compound & space group & theory & remark & magnetic moment [Bohr magnetons per atom] \\
\hline
Co4PtB3 & I4/mcm & r2SCAN & - & 0.00 \\
Ag$_7$Po$_6$ & Pmm2, no. 25 & r2SCAN & - & 0.00 \\
MnTi3O8 & P-4m2 & r2SCAN & the magnetic order is undecided & 0.25 \\
MnAs$_2$O$_6$ & P6$_3$/mcm, no. 193 & r2SCAN & - & 0.00 \\